Calculations on Si solute at the (101̄1)[12̄10] symmetrical tilt grain boundary in hcp Ru (1 solute atom per 0.66 nm²) with r²SCAN (remark: not checked against measurements) yield a solute segregation energy at the fracture surface, lowest-energy site of both surfaces, relative to a substitutional site in bulk Ru (negative means attraction to the surface) of -1.44 eV.